Computed values

Crystal; Space group; Theory; Volume [Å³/atom]
ScNiCuSn; F-43m; r2SCAN meta-GGA; 15.5
Ge2Ni6Si2Ti; Amm2, #38; r2SCAN meta-GGA; 12.2